DFT results

With MACE-MPA-0 (machine-learned potential), we obtain for PbHgS2 [R-3m] an enthalpy of formation of -0.24 eV/atom.

With DFT-PBEsol, we obtain for C7 Pb1 Si6 [R3m] an enthalpy of formation of 0.11 eV/atom.

Calculations on ordered PbS0.4Se0.6 [R-3m] with DFT-PBE yield an enthalpy of formation of -0.56 eV/atom.

With r2SCAN+rVV10, we obtain for S2 Se4 Sn3 [Cm] (remark: doubtful: it includes the strain energy of another functional's geometry) an enthalpy of formation of -0.47 eV/atom.